DFT results

In-Ga-Zn oxide (amorphous, 3:1:1 metal atomic ratio), O atom (of a hydroxyl; neighbours Zn at 1.96 Å (which has 4 O), Zn at 2.06 Å (4 O), In at 2.22 Å (6 O); H at 0.984 Å; 0.98 Å from the defect) at interstitial H (charge +1; as a hydroxyl; nearest metals Zn at 2.4 Å, Zn at 2.4 Å, In at 2.7 Å, In at 2.9 Å and Ga at 3.0 Å), convolved with a 1 eV broadening function, energies calibrated on the observed peak of ZnO; r²SCAN with half a core hole (remark: such values missed their lab check; a learned potential made the glass); onset of the O K-edge absorption (where the cross-section reaches 0.25 Mb): 533.88 eV; centroid of the O K-edge absorption (over 528 to 548 eV): 540.37 eV; peak energy of the O K-edge absorption (1st of 2 peaks): 539.4 eV; peak energy of the O K-edge absorption (2nd of 2 peaks): 546.5 eV
amorphous InGaZnO4 of low density (5.53 g/cm³), hydroxyl's O at interstitial H (charge +1); LAK with a full core hole on r²SCAN geometries (remark: such values missed their lab check; a learned potential made the glass; some sites aren't minima in HSE06; some sites include a lasting rearrangement of the glass); onset of the O K-edge absorption (where the cross-section reaches 0.25 Mb, with 1 eV broadening, calibrated to ZnO's measured peak, mean over 37 sites): 533.36 eV; onset of the O K-edge absorption (where the cross-section reaches 0.25 Mb, with 1 eV broadening, calibrated to ZnO's measured peak, lowest of 37 sites): 532.28 eV; onset of the O K-edge absorption (where the cross-section reaches 0.25 Mb, with 1 eV broadening, calibrated to ZnO's measured peak, highest of 37 sites): 534.45 eV; scatter (1σ) of the onset of the O K-edge absorption (over 37 sites): 0.57 eV; onset of the O K-edge absorption (where the cross-section reaches 0.25 Mb, with 1 eV broadening, calibrated to ZnO's measured peak, mean over the 7 sites where it's bonded to 1 Ga and 2 Zn): 533.96 eV; onset of the O K-edge absorption (where the cross-section reaches 0.25 Mb, with 1 eV broadening, calibrated to ZnO's measured peak, mean over the 6 sites where it's bonded to 2 In): 532.99 eV
amorphous Ga-Zn oxide (Ga:Zn = 2:1), O atom (of a hydroxyl; neighbours Ga at 1.92 Å (which has 4 O), Zn at 2.01 Å (4 O), Zn at 2.18 Å (4 O); H at 0.985 Å; 0.98 Å from the defect) at interstitial H (charge +1; as a hydroxyl; nearest metals Ga at 2.4 Å, Zn at 2.5 Å, Ga at 2.7 Å, Ga at 2.8 Å and Zn at 2.8 Å), 1 eV broadening, energy scale calibrated to ZnO's measured peak; r²SCAN with half a core hole (remark: such values missed their lab check; a learned potential made the glass); onset of the O K-edge absorption (where the cross-section reaches 0.25 Mb): 534.53 eV; centroid of the O K-edge absorption (over 528 to 548 eV): 540.54 eV; peak energy of the O K-edge absorption (1st of 2 peaks): 539.3 eV; peak energy of the O K-edge absorption (2nd of 2 peaks): 541.7 eV
amorphous In-Ga oxide (In:Ga = 1:2), O atom (of a hydroxyl; neighbours Ga at 1.86 Å (which has 4 O), Ga at 1.88 Å (5 O); H at 0.994 Å; 0.99 Å from the defect) at interstitial H (charge +1; as a hydroxyl; nearest metals Ga at 2.5 Å, Ga at 2.6 Å, Ga at 2.8 Å, Ga at 2.9 Å and In at 3.1 Å), 1 eV broadening, energy scale calibrated to ZnO's measured peak; LAK with a full core hole on r²SCAN geometries (remark: such values missed their lab check; a learned potential made the glass; includes a lasting rearrangement of the glass); onset of the O K-edge absorption (where the cross-section reaches 0.25 Mb): 534.40 eV; centroid of the O K-edge absorption (over 528 to 548 eV): 539.94 eV; peak energy of the O K-edge absorption (1st of 3 peaks): 536.2 eV; peak energy of the O K-edge absorption (2nd of 3 peaks): 538.2 eV; peak energy of the O K-edge absorption (3rd of 3 peaks): 541.5 eV
In-Ga-Zn oxide (amorphous, 1:1:2 metal atomic ratio), O atom (neighbours Ga at 1.79 Å (which has 4 O), Ga at 1.80 Å (4 O)), defect-free quenched configuration #7, spectral broadening 1 eV, measured ZnO peak used as the energy calibration standard; r²SCAN with half a core hole (remark: such values missed their lab check; a learned potential made the glass); onset of the O K-edge absorption (where the cross-section reaches 0.25 Mb): 531.96 eV; centroid of the O K-edge absorption (over 528 to 548 eV): 538.68 eV; peak energy of the O K-edge absorption (1st of 2 peaks): 535.1 eV; peak energy of the O K-edge absorption (2nd of 2 peaks): 539.4 eV
In-Ga-Zn oxide (amorphous, 3:1:2 metal atomic ratio), O atom (neighbours Zn at 1.98 Å (which has 4 O), Zn at 2.08 Å (4 O), In at 2.14 Å (6 O), In at 2.16 Å (6 O)), defect-free quenched configuration #6, spectral broadening 1 eV, measured ZnO peak used as the energy calibration standard; r²SCAN with a full core hole (remark: such values missed their lab check; a learned potential made the glass); onset of the O K-edge absorption (where the cross-section reaches 0.25 Mb): 532.01 eV; centroid of the O K-edge absorption (over 528 to 548 eV): 538.18 eV; peak energy of the O K-edge absorption (1st of 3 peaks): 533.8 eV; peak energy of the O K-edge absorption (2nd of 3 peaks): 535.4 eV; peak energy of the O K-edge absorption (3rd of 3 peaks): 538.8 eV
amorphous In-Ga-Zn oxide (In:Ga:Zn = 4:1:1), O atom (neighbours Ga at 1.88 Å (which has 4 O), Ga at 1.96 Å (4 O), Zn at 2.15 Å (3 O), In at 2.16 Å (5 O); 2.33 Å from the defect) at an O vacancy (charge 0; the missing O was bonded to 2 In, 1 Ga and 1 Zn; nearest metals Zn at 1.7 Å, Ga at 2.0 Å, In at 2.4 Å, In at 2.6 Å and Ga at 3.2 Å), 1 eV broadening, energy scale calibrated to ZnO's measured peak; r²SCAN with half a core hole (remark: such values missed their lab check; a learned potential made the glass); onset of the O K-edge absorption (where the cross-section reaches 0.25 Mb): 532.20 eV; centroid of the O K-edge absorption (over 528 to 548 eV): 538.90 eV; peak energy of the O K-edge absorption (1st of 2 peaks): 536.4 eV; peak energy of the O K-edge absorption (2nd of 2 peaks): 539.3 eV
non-crystalline Ga-Zn oxide of metal composition Ga:Zn = 1:1, O atom (of a hydroxyl; neighbours Ga at 1.90 Å (which has 5 O), Zn at 2.02 Å (4 O); H at 0.973 Å; 0.97 Å from the defect) at interstitial H (charge +1; as a hydroxyl; nearest metals Ga at 2.4 Å, Ga at 2.4 Å, Zn at 2.5 Å, Zn at 2.6 Å and Zn at 2.9 Å), convolved with a 1 eV broadening function, energies calibrated on the observed peak of ZnO; r²SCAN with half a core hole (remark: such values missed their lab check; a learned potential made the glass); onset of the O K-edge absorption (where the cross-section reaches 0.25 Mb): 533.91 eV; centroid of the O K-edge absorption (over 528 to 548 eV): 540.55 eV; peak energy of the O K-edge absorption (1st of 3 peaks): 536.2 eV; peak energy of the O K-edge absorption (2nd of 3 peaks): 539.9 eV; peak energy of the O K-edge absorption (3rd of 3 peaks): 542.1 eV
a-In2O3, O atom (of a hydroxyl; neighbours In at 2.19 Å (which has 6 O), In at 2.32 Å (6 O), In at 2.43 Å (7 O); H at 0.976 Å; 0.98 Å from the defect) at interstitial H (charge +1; as a hydroxyl; nearest metals In at 2.4 Å, In at 2.7 Å, In at 2.7 Å, In at 2.8 Å and In at 2.8 Å), convolved with a 1 eV broadening function, energies calibrated on the observed peak of ZnO; r²SCAN with a full core hole (remark: such values missed their lab check; a learned potential made the glass); onset of the O K-edge absorption (where the cross-section reaches 0.25 Mb): 533.06 eV; centroid of the O K-edge absorption (over 528 to 548 eV): 539.19 eV; peak energy of the O K-edge absorption (1st of 3 peaks): 534.9 eV; peak energy of the O K-edge absorption (2nd of 3 peaks): 538.8 eV; peak energy of the O K-edge absorption (3rd of 3 peaks): 546.2 eV
amorphous In-Ga oxide (In:Ga = 1:5), O atom (neighbours Ga at 1.77 Å (which has 4 O), Ga at 1.82 Å (3 O); 2.96 Å from the defect) at an O vacancy (charge 0; the missing O was bonded to 3 Ga; nearest metals Ga at 1.5 Å, Ga at 1.5 Å, Ga at 3.4 Å, Ga at 3.7 Å and Ga at 3.7 Å), 1 eV broadening, energy scale calibrated to ZnO's measured peak; LAK with a full core hole on r²SCAN geometries (remark: such values missed their lab check; a learned potential made the glass; includes a lasting rearrangement of the glass); onset of the O K-edge absorption (where the cross-section reaches 0.25 Mb): 531.06 eV; centroid of the O K-edge absorption (over 528 to 548 eV): 538.84 eV; peak energy of the O K-edge absorption (1st of 5 peaks): 532.7 eV; peak energy of the O K-edge absorption (2nd of 5 peaks): 534.7 eV; peak energy of the O K-edge absorption (3rd of 5 peaks): 538.0 eV; peak energy of the O K-edge absorption (4th of 5 peaks): 541.4 eV
amorphous In-Ga-Zn oxide (In:Ga:Zn = 4:2:3), O atom (neighbours In at 2.08 Å (which has 5 O), Zn at 2.17 Å (4 O), In at 2.17 Å (5 O), In at 2.23 Å (6 O); 2.51 Å from the defect) at an O vacancy (charge 0; the missing O was bonded to 1 In, 1 Ga and 2 Zn; nearest metals Ga at 1.5 Å, Zn at 1.7 Å, Zn at 2.1 Å, In at 2.4 Å and Zn at 3.4 Å), 1 eV broadening, energy scale calibrated to ZnO's measured peak; LAK with a full core hole on r²SCAN geometries (remark: such values missed their lab check; a learned potential made the glass); onset of the O K-edge absorption (where the cross-section reaches 0.25 Mb): 531.19 eV; centroid of the O K-edge absorption (over 528 to 548 eV): 538.34 eV; peak energy of the O K-edge absorption (1st of 4 peaks): 533.1 eV; peak energy of the O K-edge absorption (2nd of 4 peaks): 538.1 eV; peak energy of the O K-edge absorption (3rd of 4 peaks): 540.4 eV; peak energy of the O K-edge absorption (4th of 4 peaks): 542.2 eV
amorphous Ga-Zn oxide (Ga:Zn = 1:5), O atom (neighbours Ga at 1.95 Å (which has 4 O), Zn at 1.95 Å (4 O), Zn at 1.96 Å (4 O), Zn at 2.02 Å (4 O)), defect-free, quenched sample 3, 1 eV broadening, energy scale calibrated to ZnO's measured peak; r²SCAN with half a core hole (remark: such values missed their lab check; a learned potential made the glass); onset of the O K-edge absorption (where the cross-section reaches 0.25 Mb): 532.44 eV; centroid of the O K-edge absorption (over 528 to 548 eV): 539.12 eV; peak energy of the O K-edge absorption (1st of 2 peaks): 535.4 eV; peak energy of the O K-edge absorption (2nd of 2 peaks): 538.1 eV
amorphous In-Zn oxide (In:Zn = 2:1), O atom (neighbours Zn at 1.98 Å (which has 4 O), In at 2.10 Å (6 O), Zn at 2.11 Å (5 O), In at 2.15 Å (7 O)), defect-free, quenched sample 4, 1 eV broadening, energy scale calibrated to ZnO's measured peak; r²SCAN with half a core hole (remark: such values missed their lab check; a learned potential made the glass); onset of the O K-edge absorption (where the cross-section reaches 0.25 Mb): 531.60 eV; centroid of the O K-edge absorption (over 528 to 548 eV): 538.98 eV; peak energy of the O K-edge absorption (1st of 3 peaks): 533.9 eV; peak energy of the O K-edge absorption (2nd of 3 peaks): 537.8 eV; peak energy of the O K-edge absorption (3rd of 3 peaks): 543.4 eV
amorphous In-Ga-Zn oxide (In:Ga:Zn = 2:2:1), O atom (neighbours Ga at 1.86 Å (which has 5 O), Ga at 1.90 Å (5 O), Zn at 2.02 Å (5 O)), defect-free, quenched sample 5, 1 eV broadening, energy scale calibrated to ZnO's measured peak; r²SCAN with a full core hole (remark: such values missed their lab check; a learned potential made the glass); onset of the O K-edge absorption (where the cross-section reaches 0.25 Mb): 532.29 eV; centroid of the O K-edge absorption (over 528 to 548 eV): 539.04 eV; peak energy of the O K-edge absorption (1st of 4 peaks): 534.7 eV; peak energy of the O K-edge absorption (2nd of 4 peaks): 537.6 eV; peak energy of the O K-edge absorption (3rd of 4 peaks): 541.7 eV; peak energy of the O K-edge absorption (4th of 4 peaks): 546.0 eV
amorphous In-Ga oxide (In:Ga = 1:1), O atom (neighbours In at 2.04 Å (which has 5 O), In at 2.06 Å (6 O), In at 2.10 Å (5 O); 2.69 Å from the defect) at an O vacancy (charge 0; the missing O was bonded to 3 In and 1 Ga; nearest metals In at 1.7 Å, Ga at 1.8 Å, In at 2.2 Å, In at 2.6 Å and Ga at 3.0 Å), 1 eV broadening, energy scale calibrated to ZnO's measured peak; r²SCAN with a full core hole (remark: such values missed their lab check; a learned potential made the glass); onset of the O K-edge absorption (where the cross-section reaches 0.25 Mb): 531.42 eV; centroid of the O K-edge absorption (over 528 to 548 eV): 538.81 eV; peak energy of the O K-edge absorption (1st of 3 peaks): 532.8 eV; peak energy of the O K-edge absorption (2nd of 3 peaks): 539.2 eV; peak energy of the O K-edge absorption (3rd of 3 peaks): 546.2 eV
In-Ga-Zn oxide (amorphous, 2:3:1 metal atomic ratio), O atom (neighbours Ga at 1.92 Å (which has 5 O), In at 2.13 Å (6 O), In at 2.19 Å (6 O), Zn at 2.36 Å (5 O)), sample from quench run 5, no defects, structurally rearranged to lower energy, line broadening of 1 eV, absolute energy scale set by the measured peak of ZnO; LAK with a full core hole on r²SCAN geometries (remark: such values missed their lab check; a learned potential made the glass); onset of the O K-edge absorption (where the cross-section reaches 0.25 Mb): 531.63 eV; centroid of the O K-edge absorption (over 528 to 548 eV): 538.44 eV; peak energy of the O K-edge absorption (1st of 4 peaks): 533.6 eV; peak energy of the O K-edge absorption (2nd of 4 peaks): 538.4 eV; peak energy of the O K-edge absorption (3rd of 4 peaks): 541.1 eV; peak energy of the O K-edge absorption (4th of 4 peaks): 545.7 eV
non-crystalline In-Ga oxide of metal composition In:Ga = 3:1, O atom (neighbours In at 2.05 Å (which has 5 O), In at 2.06 Å (5 O), In at 2.10 Å (6 O)), defect-free quenched configuration #7, spectral broadening 1 eV, measured ZnO peak used as the energy calibration standard; r²SCAN with a full core hole (remark: such values missed their lab check; a learned potential made the glass); onset of the O K-edge absorption (where the cross-section reaches 0.25 Mb): 531.21 eV; centroid of the O K-edge absorption (over 528 to 548 eV): 538.44 eV; peak energy of the O K-edge absorption (1st of 4 peaks): 533.0 eV; peak energy of the O K-edge absorption (2nd of 4 peaks): 535.2 eV; peak energy of the O K-edge absorption (3rd of 4 peaks): 540.7 eV; peak energy of the O K-edge absorption (4th of 4 peaks): 545.4 eV
In-Ga-Zn oxide (amorphous, 2:1:2 metal atomic ratio), O atom (neighbours Ga at 1.81 Å (which has 4 O), Zn at 2.01 Å (3 O), In at 2.43 Å (6 O), In at 2.51 Å (6 O); 3.15 Å from the defect) at an O vacancy (charge 0; the missing O was bonded to 3 In and 1 Zn; nearest metals In at 1.7 Å, Zn at 1.8 Å, In at 2.1 Å, In at 2.6 Å and Zn at 3.5 Å), convolved with a 1 eV broadening function, energies calibrated on the observed peak of ZnO; r²SCAN with half a core hole (remark: such values missed their lab check; a learned potential made the glass); onset of the O K-edge absorption (where the cross-section reaches 0.25 Mb): 531.78 eV; centroid of the O K-edge absorption (over 528 to 548 eV): 538.43 eV; peak energy of the O K-edge absorption (1st of 2 peaks): 534.3 eV; peak energy of the O K-edge absorption (2nd of 2 peaks): 539.0 eV
amorphous In-Ga-Zn oxide (In:Ga:Zn = 2:1:1), O atom (neighbours In at 2.12 Å (which has 5 O), In at 2.19 Å (6 O), In at 2.20 Å (6 O), In at 2.24 Å (6 O)), defect-free, quenched sample 8, 1 eV broadening, energy scale calibrated to ZnO's measured peak; LAK with a full core hole on r²SCAN geometries (remark: such values missed their lab check; a learned potential made the glass); onset of the O K-edge absorption (where the cross-section reaches 0.25 Mb): 531.98 eV; centroid of the O K-edge absorption (over 528 to 548 eV): 538.08 eV; peak energy of the O K-edge absorption (1st of 2 peaks): 533.5 eV; peak energy of the O K-edge absorption (2nd of 2 peaks): 537.6 eV
amorphous In-Ga-Zn oxide (In:Ga:Zn = 3:2:1), O atom (neighbours In at 2.11 Å (which has 5 O), In at 2.15 Å (6 O), In at 2.22 Å (6 O), In at 2.40 Å (6 O)), defect-free, quenched sample 7, 1 eV broadening, energy scale calibrated to ZnO's measured peak; r²SCAN with half a core hole (remark: such values missed their lab check; a learned potential made the glass); onset of the O K-edge absorption (where the cross-section reaches 0.25 Mb): 531.19 eV; centroid of the O K-edge absorption (over 528 to 548 eV): 538.43 eV; peak energy of the O K-edge absorption (1st of 3 peaks): 533.3 eV; peak energy of the O K-edge absorption (2nd of 3 peaks): 537.2 eV; peak energy of the O K-edge absorption (3rd of 3 peaks): 539.3 eV
a-Ga2O3, O atom (neighbours Ga at 1.82 Å (which has 4 O), Ga at 1.97 Å (6 O), Ga at 1.98 Å (5 O)), defect-free quenched configuration #5, spectral broadening 1 eV, measured ZnO peak used as the energy calibration standard; r²SCAN with a full core hole (remark: such values missed their lab check; a learned potential made the glass); onset of the O K-edge absorption (where the cross-section reaches 0.25 Mb): 532.56 eV; centroid of the O K-edge absorption (over 528 to 548 eV): 538.91 eV; peak energy of the O K-edge absorption (1st of 4 peaks): 534.9 eV; peak energy of the O K-edge absorption (2nd of 4 peaks): 539.6 eV; peak energy of the O K-edge absorption (3rd of 4 peaks): 541.8 eV; peak energy of the O K-edge absorption (4th of 4 peaks): 546.8 eV
non-crystalline Ga-Zn oxide of metal composition Ga:Zn = 5:1, O atom (neighbours Ga at 1.84 Å (which has 4 O), Zn at 2.04 Å (3 O), Zn at 2.06 Å (4 O), Zn at 2.10 Å (5 O); 2.65 Å from the defect) at an O vacancy (charge 0; the missing O was bonded to 1 Ga and 2 Zn; nearest metals Ga at 1.5 Å, Zn at 1.6 Å, Zn at 2.5 Å, Ga at 3.2 Å and Ga at 3.5 Å), convolved with a 1 eV broadening function, energies calibrated on the observed peak of ZnO; LAK with a full core hole on r²SCAN geometries (remark: such values missed their lab check; a learned potential made the glass); onset of the O K-edge absorption (where the cross-section reaches 0.25 Mb): 532.17 eV; centroid of the O K-edge absorption (over 528 to 548 eV): 538.42 eV; peak energy of the O K-edge absorption (1st of 5 peaks): 533.6 eV; peak energy of the O K-edge absorption (2nd of 5 peaks): 535.2 eV; peak energy of the O K-edge absorption (3rd of 5 peaks): 538.1 eV; peak energy of the O K-edge absorption (4th of 5 peaks): 541.4 eV
non-crystalline In-Zn oxide of metal composition In:Zn = 1:1, O atom (neighbours In at 2.02 Å (which has 5 O), In at 2.05 Å (5 O), Zn at 2.09 Å (5 O), Zn at 2.33 Å (5 O); 2.54 Å from the defect) at an O vacancy (charge +2; the missing O was bonded to 3 In and 1 Zn; nearest metals Zn at 1.8 Å, In at 2.5 Å, In at 2.7 Å, In at 2.7 Å and Zn at 3.0 Å), convolved with a 1 eV broadening function, energies calibrated on the observed peak of ZnO; r²SCAN with half a core hole (remark: such values missed their lab check; a learned potential made the glass; includes a lasting rearrangement of the glass); onset of the O K-edge absorption (where the cross-section reaches 0.25 Mb): 531.30 eV; centroid of the O K-edge absorption (over 528 to 548 eV): 538.69 eV; peak energy of the O K-edge absorption (1st of 4 peaks): 533.0 eV; peak energy of the O K-edge absorption (2nd of 4 peaks): 536.3 eV; peak energy of the O K-edge absorption (3rd of 4 peaks): 540.4 eV; peak energy of the O K-edge absorption (4th of 4 peaks): 545.8 eV
amorphous In-Ga-Zn oxide (In:Ga:Zn = 1:3:2), O atom (of a hydroxyl; neighbours Ga at 1.87 Å (which has 4 O), In at 2.20 Å (5 O); H at 0.975 Å; 0.97 Å from the defect) at interstitial H (charge +1; as a hydroxyl; nearest metals Ga at 2.4 Å, In at 2.6 Å, Ga at 2.7 Å, Zn at 2.9 Å and Ga at 3.2 Å), 1 eV broadening, energy scale calibrated to ZnO's measured peak; r²SCAN with half a core hole (remark: such values missed their lab check; a learned potential made the glass); onset of the O K-edge absorption (where the cross-section reaches 0.25 Mb): 533.92 eV; centroid of the O K-edge absorption (over 528 to 548 eV): 540.20 eV; peak energy of the O K-edge absorption (1st of 3 peaks): 537.8 eV; peak energy of the O K-edge absorption (2nd of 3 peaks): 539.7 eV; peak energy of the O K-edge absorption (3rd of 3 peaks): 546.0 eV
amorphous Ga-Zn oxide (Ga:Zn = 1:2), O atom (of a hydroxyl; neighbours Ga at 2.04 Å (which has 5 O), Zn at 2.08 Å (4 O); H at 0.979 Å; 0.98 Å from the defect) at interstitial H (charge +1; as a hydroxyl; nearest metals Ga at 2.4 Å, Zn at 2.5 Å, Zn at 2.6 Å, Zn at 2.8 Å and Ga at 2.9 Å), 1 eV broadening, energy scale calibrated to ZnO's measured peak; r²SCAN with a full core hole (remark: such values missed their lab check; a learned potential made the glass; includes a lasting rearrangement of the glass); onset of the O K-edge absorption (where the cross-section reaches 0.25 Mb): 533.49 eV; centroid of the O K-edge absorption (over 528 to 548 eV): 539.14 eV; peak energy of the O K-edge absorption (1st of 2 peaks): 535.3 eV; peak energy of the O K-edge absorption (2nd of 2 peaks): 537.4 eV
non-crystalline In-Ga oxide of metal composition In:Ga = 2:1, mean spectrum of 8 random O atoms, defect-free quenched configuration #1, spectral broadening 1 eV, measured ZnO peak used as the energy calibration standard; LAK with a full core hole on r²SCAN geometries (remark: such values missed their lab check; a learned potential made the glass); onset of the O K-edge absorption (where the cross-section reaches 0.25 Mb): 531.99 eV; centroid of the O K-edge absorption (over 528 to 548 eV): 538.45 eV; peak energy of the O K-edge absorption (1st of 3 peaks): 534.2 eV; peak energy of the O K-edge absorption (2nd of 3 peaks): 536.8 eV; peak energy of the O K-edge absorption (3rd of 3 peaks): 545.4 eV
In-Ga-Zn oxide (amorphous, 1:4:1 metal atomic ratio), O atom (neighbours Ga at 1.87 Å (which has 4 O), Zn at 1.92 Å (4 O), In at 2.21 Å (6 O)), defect-free quenched configuration #1, spectral broadening 1 eV, measured ZnO peak used as the energy calibration standard; r²SCAN with a full core hole (remark: such values missed their lab check; a learned potential made the glass); onset of the O K-edge absorption (where the cross-section reaches 0.25 Mb): 531.90 eV; centroid of the O K-edge absorption (over 528 to 548 eV): 538.40 eV; peak energy of the O K-edge absorption (1st of 3 peaks): 534.0 eV; peak energy of the O K-edge absorption (2nd of 3 peaks): 537.2 eV; peak energy of the O K-edge absorption (3rd of 3 peaks): 543.2 eV
In-Ga-Zn oxide (amorphous, 2:1:3 metal atomic ratio), O atom (neighbours Zn at 1.95 Å (which has 4 O), In at 2.12 Å (6 O), In at 2.22 Å (6 O), Zn at 2.26 Å (6 O)), defect-free quenched configuration #3, spectral broadening 1 eV, measured ZnO peak used as the energy calibration standard; r²SCAN with half a core hole (remark: such values missed their lab check; a learned potential made the glass); onset of the O K-edge absorption (where the cross-section reaches 0.25 Mb): 531.49 eV; centroid of the O K-edge absorption (over 528 to 548 eV): 538.47 eV; peak energy of the O K-edge absorption (1st of 4 peaks): 533.5 eV; peak energy of the O K-edge absorption (2nd of 4 peaks): 536.7 eV; peak energy of the O K-edge absorption (3rd of 4 peaks): 539.8 eV; peak energy of the O K-edge absorption (4th of 4 peaks): 546.0 eV
amorphous In-Zn oxide (In:Zn = 1:2), O atom (neighbours Zn at 1.90 Å (which has 4 O), Zn at 2.01 Å (5 O), In at 2.10 Å (5 O)), defect-free, quenched sample 1, 1 eV broadening, energy scale calibrated to ZnO's measured peak; r²SCAN with half a core hole (remark: such values missed their lab check; a learned potential made the glass); onset of the O K-edge absorption (where the cross-section reaches 0.25 Mb): 531.08 eV; centroid of the O K-edge absorption (over 528 to 548 eV): 538.85 eV; peak energy of the O K-edge absorption (1st of 4 peaks): 534.2 eV; peak energy of the O K-edge absorption (2nd of 4 peaks): 537.7 eV; peak energy of the O K-edge absorption (3rd of 4 peaks): 539.9 eV; peak energy of the O K-edge absorption (4th of 4 peaks): 544.7 eV
In-Ga-Zn oxide (amorphous, 1:3:6 metal atomic ratio), O atom (neighbours Ga at 1.93 Å (which has 4 O), Zn at 1.97 Å (4 O), Zn at 1.99 Å (3 O), In at 2.16 Å (5 O); 2.54 Å from the defect) at an O vacancy (charge +2; the missing O was bonded to 1 Ga and 3 Zn; nearest metals Zn at 2.0 Å, Zn at 2.5 Å, Zn at 2.8 Å, Zn at 2.8 Å and Ga at 3.0 Å), convolved with a 1 eV broadening function, energies calibrated on the observed peak of ZnO; LAK with a full core hole on r²SCAN geometries (remark: such values missed their lab check; a learned potential made the glass; includes a lasting rearrangement of the glass); onset of the O K-edge absorption (where the cross-section reaches 0.25 Mb): 532.59 eV; centroid of the O K-edge absorption (over 528 to 548 eV): 538.54 eV; peak energy of the O K-edge absorption (1st of 3 peaks): 534.1 eV; peak energy of the O K-edge absorption (2nd of 3 peaks): 537.9 eV; peak energy of the O K-edge absorption (3rd of 3 peaks): 544.7 eV
amorphous In-Ga-Zn oxide (In:Ga:Zn = 5:1:6), O atom (neighbours In at 2.08 Å (which has 5 O), In at 2.21 Å (5 O), Zn at 2.22 Å (6 O), In at 2.40 Å (5 O)), defect-free, quenched sample 7, 1 eV broadening, energy scale calibrated to ZnO's measured peak; LAK with a full core hole on r²SCAN geometries (remark: such values missed their lab check; a learned potential made the glass); onset of the O K-edge absorption (where the cross-section reaches 0.25 Mb): 531.16 eV; centroid of the O K-edge absorption (over 528 to 548 eV): 537.90 eV; peak energy of the O K-edge absorption (1st of 3 peaks): 532.7 eV; peak energy of the O K-edge absorption (2nd of 3 peaks): 534.8 eV; peak energy of the O K-edge absorption (3rd of 3 peaks): 537.4 eV
amorphous In-Ga-Zn oxide (In:Ga:Zn = 1:1:4), O atom (neighbours Zn at 1.89 Å (which has 4 O), Zn at 1.94 Å (4 O), Zn at 1.95 Å (4 O)), defect-free, quenched sample 6, 1 eV broadening, energy scale calibrated to ZnO's measured peak; r²SCAN with a full core hole (remark: such values missed their lab check; a learned potential made the glass); onset of the O K-edge absorption (where the cross-section reaches 0.25 Mb): 531.63 eV; centroid of the O K-edge absorption (over 528 to 548 eV): 538.66 eV; peak energy of the O K-edge absorption (1st of 4 peaks): 533.5 eV; peak energy of the O K-edge absorption (2nd of 4 peaks): 536.3 eV; peak energy of the O K-edge absorption (3rd of 4 peaks): 541.2 eV; peak energy of the O K-edge absorption (4th of 4 peaks): 546.9 eV